{"formula": "Ba7Sb3O2", "sg": "I4/mmm", "xc": "r2SCAN+rVV10", "Ba 5d partial density of states at the Fermi level per eV per Ba atom": 0.61, "Sb 5s partial density of states at the Fermi level per eV per Sb atom": 0.007, "Sb 5p partial density of states at the Fermi level per eV per Sb atom": 0.076, "O 2p partial density of states at the Fermi level per eV per O atom": 0.008}
{"formula": "TlMoH2Cl8", "sg": "P-1", "xc": "r2SCAN+U+rVV10", "CBM effective mass [m₀]": 2.00}
{"formula": "Ba2Au4InSi3", "sg": "P-4m2", "xc": "r2SCAN meta-GGA", "size of the In NMR quadrupolar coupling C_Q [MHz]": 158, "highest In NQR frequency [MHz]": 26.3}
{"formula": "CaNi2Al3", "sg": "Cmcm", "xc": "r2SCAN meta-GGA", "size of the Ni NMR quadrupolar coupling C_Q [MHz]": 10.6, "highest Ni NQR frequency [MHz]": 5.63}